{"formula": "Ca3Pt4Ga4", "sg": "I-43m", "xc": "r2SCAN", "plasma frequency ωp [eV]": 2.74, "square root of the mean-square Fermi velocity [×10⁵ m/s]": 4.61, "ρ·λ [×10⁻¹⁶ Ω m²]": 31.8}
{"formula": "BaSrHg4", "sg": "P6/mmm", "xc": "r2SCAN", "average partial charge on barium by Bader partitioning [e]": 1.31, "average partial charge on strontium by Bader partitioning [e]": 1.41, "average partial charge on mercury by Bader partitioning [e]": -0.68}
{"formula": "BaAuGa2Ge", "sg": "I4mm", "xc": "r2SCAN", "unscreened Drude ħω_p [eV]": 4.65, "minimum unscreened plasma energy over polarizations [eV]": 3.25, "ħω of the lowest plasmon [eV]": 12.04, "solar absorptance of an opaque sample [%]": 42, "light transmittance τv of a 10 nm layer [%]": 21, "width of the hyperbolic region [eV]": 0.00}
{"formula": "CaCu8As4", "sg": "I4/m", "xc": "r2SCAN", "partial DOS of Ca 3d states at EF per eV and Ca atom": 0.18, "partial DOS of Cu 3d states at EF per eV and Cu atom": 0.14, "partial DOS of As 4s states at EF per eV and As atom": 0.020, "partial DOS of As 4p states at EF per eV and As atom": 0.49}
{"formula": "Zr4Fe4Si7", "sg": "I4/mmm", "xc": "r2SCAN", "Vzz at the Fe nucleus [×10²¹ V/m²]": 2.72, "asymmetry parameter of the electric field gradient at Fe": 0.93}
{"formula": "Fr2RbCuF6", "sg": "Fm-3m", "xc": "HSE06", "computed E_gap [eV]": 4.30}
{"formula": "C6H12MnN8O4", "sg": "P-1", "xc": "r2SCAN+rVV10", "rate of change of the band gap with pressure [meV/GPa]": -31.8, "computed volume deformation potential of the band gap aV [eV]": 0.62, "computed derivative of the smallest direct gap with respect to ln V [eV]": 0.75, "fractional change in magnetic moment per fractional change in volume": 0.00, "bulk modulus (K) [GPa]": 19.5}
{"formula": "K2Te2", "sg": "P-62m", "xc": "r2SCAN+rVV10", "energy separation between the two highest valence bands [eV]": 0.00}
{"formula": "Ca4GeSi", "sg": "R-3m", "xc": "r2SCAN shifted to the HSE06 gap", "n(0)": 3.17, "electronic dielectric constant": 10.1, "real refractive index (589 nm)": 2.99, "Δn(λ → ∞)": 0.000, "refractive-index anisotropy at 589 nm": 0.007, "lowest photon energy with direct absorption coefficient α_dir ≥ 1 μm⁻¹ [eV]": 1.03}
{"formula": "SmNiGa2", "sg": "Cmmm", "xc": "r2SCAN", "incompressibility [GPa]": 101}
{"formula": "Pd7AlGe2", "sg": "I4/mmm", "xc": "r2SCAN", "ρλ along the worst axis [×10⁻¹⁶ Ω m²]": 19.3}
{"formula": "Ca3CuAl4", "sg": "Pmmn", "xc": "r2SCAN", "interband ε2 at 3 eV": 12, "interband ε2 at 5 eV": 4.8}
{"formula": "CrNpOS2", "sg": "C2/m", "xc": "r2SCAN", "shortest Cr–O bond length [Å]": 1.97, "shortest Np–O bond length [Å]": 2.32, "shortest Cr–S bond length [Å]": 2.43}
{"formula": "BaRh2Sn", "sg": "Pmmn", "xc": "r2SCAN", "interband ε2 at 3 eV": 11, "interband ε2 at 5 eV": 3.6}
{"formula": "C16H14CuIN2S3", "sg": "P-1", "xc": "r2SCAN+rVV10 shifted to the HSE06 gap", "n(0)": 1.91, "electronic dielectric constant": 3.64, "real refractive index (589 nm)": 1.98, "Δn(λ → ∞)": 0.182, "refractive-index anisotropy at 589 nm": 0.236, "Vd": 14}
{"formula": "Tl2GaBr3", "sg": "Immm", "xc": "HSE06", "computed E_gap [eV]": 2.36}
{"formula": "BaSrScO4", "sg": "I4mm", "xc": "r2SCAN", "fractional change in magnetic moment per fractional change in volume": 0.33, "bulk modulus (K) [GPa]": 100}
{"formula": "Rh2IrAl3", "sg": "P4/mmm", "xc": "r2SCAN", "average partial charge on rhodium by Bader partitioning [e]": -2.05, "average partial charge on iridium by Bader partitioning [e]": -2.40, "average partial charge on aluminum by Bader partitioning [e]": 2.17}
{"formula": "FeHC5O4", "sg": "C2/m", "xc": "r2SCAN", "Pugh's ratio B/G": 2.24, "longitudinal sound velocity [km/s]": 6.18, "S-wave velocity VS [km/s]": 3.27, "vm [km/s]": 3.65, "θ_Debye [K]": 503, "glass limit of κ_lat [W/mK]": 1.5}
{"formula": "Cs2Cu3ZrF12", "sg": "P2_1/m", "xc": "r2SCAN+U", "F 2p orbital occupancy per atom": 5.7, "DOS-weighted average of E − E_VBM over occupied F 2p states [eV]": -2.91}
{"formula": "Ca3N2", "sg": "C2/m", "xc": "r2SCAN", "energy separation between the two highest valence bands [eV]": 0.09}
{"formula": "TiNbMoZn", "sg": "P4mm", "xc": "r2SCAN", "400–700 nm absorption cross section per volume of a sphere in water in the small-particle limit [μm²/μm³]": 10, "700–1350 nm absorption cross section per volume of a sphere in water in the small-particle limit [μm²/μm³]": 3.9}
{"formula": "C5H6BiCl4N", "sg": "Cc", "xc": "r2SCAN shifted to the HSE06 gap+SOC", "refractive index approximately perpendicular to (001) at a wavelength of 589 nm": 1.87, "real part of the refractive index for E ∥ b at 589 nm": 2.01, "index of refraction at 589 nm along a principal axis tilted 7° from a": 2.01}
{"formula": "Y3Co3Ga8", "sg": "Immm", "xc": "r2SCAN", "Y 4d orbital occupancy per atom": 2.2, "occupied Y 4d band centre relative to EF [eV]": -2.59, "Co 3d orbital occupancy per atom": 7.8, "occupied Co 3d band centre relative to EF [eV]": -2.27, "Ga 4s orbital occupancy per atom": 1.0, "occupied Ga 4s band centre relative to EF [eV]": -7.06}